DFT results

* amorphous InGaZnO4 of low density (5.24 g/cm³), Ga atom (neighbours O at 1.80, 1.85, 1.87 and 1.99 Å; nearest metal Zn at 2.86 Å; 2.53 Å from the defect) at an O vacancy (charge +2; the missing O was bonded to 1 In, 1 Ga and 1 Zn; nearest metals In at 1.8 Å, Zn at 2.1 Å, Ga at 2.5 Å, Zn at 2.8 Å and Zn at 3.1 Å): DFT (r2SCAN) (remark: not checked against measurements; a learned potential made the glass; includes a lasting rearrangement of the glass; without the cell's charged background, about 0.2 eV higher per unit of positive charge; with the core hole its sign may differ) initial-state Ga 1s binding-energy shift (relative to its element's mean in the defect-free film) 0.56 eV, initial-state Ga 1s binding-energy shift (relative to the same atom without the defect) 0.77 eV